## cubic ScCo$_2$ in Fd-3m
revPBE results
spin moment per Sc atom: 0.28 Bohr magnetons
spin moment per Co atom: 1.22 Bohr magnetons